DFT results

Compound  System  Functional  Remark  Nuclear quadrupole coupling constant C_Q of ¹⁷O [MHz]
low-density a-InGaZnO4 (ρ = 4.75 g/cm³)  O atom (bonded to 2 Ga and 2 Zn; 3.72 Å from the defect) at interstitial H (charge -1; as a hydroxyl; nearest metals Ga at 2.4 Å, Ga at 2.5 Å, Zn at 2.5 Å, Zn at 3.2 Å and In at 3.4 Å)  LAK on r²SCAN geometries  such values missed their lab check; a learned potential made the glass; metals trap two of the electrons, and in HSE06 such forms are almost never as stable as charge +1; includes a lasting rearrangement of the glass; the sign means little, as η is near 1  -2.12